Sr2FeI6 (space group Fm-3m)
functional: r2SCAN
volume: 35.1 Å³ per atom

Co2 Fe3 Ni7 (space group P$\bar{4}$m2), (001) plane strained biaxially by -2.4%
functional: PBEsol
lattice constant a: 3.417 Å
lattice constant c: 10.65 Å
density: 9.300 g/cm³
mean distance to the nearest neighbour: 2.416 Å
shortest distance from Co to its first shell of neighbours: 2.416 Å
longest distance from Co to its first shell of neighbours: 2.462 Å

InGa5Al2Se8 (space group P3m1), +3% biaxial strain in the (0001) plane
functional: PBE+D3(BJ)
mean electron mass: 0.09 electron masses

B4 Ga1 P5 (space group Cm), under +3.6% shear between [001] and [010]
functional: GFN1-xTB (tight binding)
calculated smallest direct gap: 1.185 eV